DFT results

Formula  Case  Method  Remark  Electron affinity [eV]
MoS2  sheet, +2.4% biaxial strain in its plane  HSE06@PBE  -  4.34
Zr<sub>2</sub>SnPtSe<sub>8</sub> (zirconium tin platinum selenide)  nanosheet, +1.6% uniaxial strain along a shortest lattice vector, other dimensions held  DFT-PBE  -  5.08
Ga<sub>4</sub>Te<sub>2</sub>SeS  nanosheet  DFT-r2SCAN  doubtful  3.69
WTe2  sheet  DFT-PBEsol  -  3.55